amorphous HfO2 with 6.7 OH per nm², reaction Hf(NMe2)4 → HfC8H24N4(H)* (in which the surface's O-H bond parts, with what it took from the surface in brackets; Hf(NMe2)4 = tetrakis(dimethylamido)hafnium) at a full inhibitor layer of 1,3-dimethylimidazol-2-ylidene (bound by IMe + H* → C5H9N2*; 0.8 per nm²), 1.19 nm² cell; optB88-vdW//r2SCAN+rVV10 (remark: not checked against measurements; one patch of a glass that a learned potential made); ΔETS (vs. separated reactants) -1.42 eV; shift of the transition-state energy by the inhibitor, inhibited less uninhibited surface, each at its best site 0.86 eV
bare Mo(110), reaction Ru(tmm)(CO)3 → C7H5O3Ru* + H* (by C-H scission; Ru(tmm)(CO)3 = tricarbonyl(trimethylenemethane)ruthenium) at a full inhibitor layer of aniline (bound by aniline → C6H6N* + ½ H2; 2.6 per nm²), 1.54 nm² cell; rev-vdW-DF2//r2SCAN+rVV10 (remark: not checked against measurements; the inhibitors move aside, over an unknown barrier); ΔETS (vs. separated reactants) 2.23 eV; activation energy from the adsorbed state 2.66 eV; shift of the transition-state energy by the inhibitor, inhibited less uninhibited surface, each at its best site 6.84 eV; reaction energy with the products still adsorbed, referenced to the separated reactants 1.17 eV
amorphous SiO2 with a methylated surface, used as a model of SiOCH, having 2.8 Si-CH3 and 1.4 OH per square nanometer, reaction O-[C3H9Si]* + Ru(dmpd)2 → O-Ru(dmpd)* + [C3H9Si]dmpd (Ru(dmpd)2 = bis(2,4-dimethylpentadienyl)ruthenium) at a full inhibitor layer of (dimethylamino)trimethylsilane (bound by SiMe3(NMe2) + H* → SiC3H9* + C2H7N; 0.7 per nm²), 1.45 nm² cell; HSE06-D3(BJ)//r2SCAN+rVV10 (remark: not checked against measurements; from a constrained structure, not a true saddle; one patch of a glass that a learned potential made; the slab may have a lower form); ΔETS (vs. separated reactants) 2.34 eV; activation energy from the adsorbed state 3.09 eV
NH2/NH-terminated amorphous Si3N4 (4.3 NH2/nm², 4.3 NH/nm²), reaction [C2F3O2]* + HfCl4 → Cl* + [C2F3O2]HfCl3 at a full inhibitor layer of CF3COOH (bound by CF3COOH + NH2* → C2O2F3* + NH3; 3.4 per nm²), 1.16 nm² cell; ωB97M-V//r2SCAN+rVV10 (remark: not checked against measurements; its edge-sharing tetrahedra may be unusually reactive; one patch of a glass that a learned potential made; the slab has a lower form); ΔETS (vs. separated reactants) 0.80 eV; activation energy from the adsorbed state 2.03 eV; reaction energy with the products still adsorbed, referenced to the separated reactants -0.23 eV; net reaction energy with reactants and products at infinite separation 0.40 eV